Computed values

HSE06 on r²SCAN geometries gives an O vacancy (charge +1; the missing O was bonded to 3 In and 1 Ga; nearest metals In at 1.7 Å, Ga at 2.0 Å, In at 2.5 Å, In at 2.5 Å and Zn at 3.3 Å) in low-density amorphous InGaZnO4 (5.53 g/cm³) (remark: not checked against measurements; a learned potential made the glass; this form is never the stable one in HSE06) a standard deviation σ of the entire In, Ga and H hyperfine pattern in ESR of 205.7 mT, an RMS field spread σ_B of the whole In, Ga and H EPR hyperfine pattern about its center of gravity (largest single-nucleus contribution excluded) of 30.9 mT and a spin participation ratio (as a fraction of a cell of about 170 atoms) of 0.054.
r²SCAN+rVV10 gives an O atom (in C3H8ClOSi; bonded to H and Si; donating an H bond to O) of the adsorbed product of the step O-Si(nPr)Cl2* + H2O → O-Si(nPr)Cl(OH)* + HCl (earlier: Si(nPr)Cl3 binds at O-H and loses Cl as HCl) on a-SiO2 (4.1 OH/nm²) (adsorbed at a surface density of 0.69 × 10¹⁴ per cm²) (remark: one small patch, and a learned potential made the glass; the surface is metastable, as it has a lower form; the product may have lower forms) an internuclear distance of the oxygen-hydrogen bond of 0.97 Å, an internuclear distance of the oxygen-silicon bond of 1.62 Å, a r(H···O) as hydrogen-bond donor of 2.00 Å and a height relative to the topmost heavy atom of the surface before adsorption of 1.2 Å.